When a surface Si atom (bonded to 3 N, and to F of the adsorbate; 0.2 Å below the adsorbate-free surface's top heavy atom) beside the adsorbed product of the step WF5* → WF4* + F* (earlier: WF6 dissociates at its bond to F) on bare β-Si3N4 (0001) surface (coverage 0.67 × 10¹⁴ cm⁻²) is calculated with r²SCAN+rVV10 (remark: the surface is metastable, as it has a lower form; the product may have lower forms), the smallest bond length d(Si–N) is 1.63 Å, the longest Si–N bond length is 1.84 Å and the Si–F bond length to the adsorbate is 1.57 Å.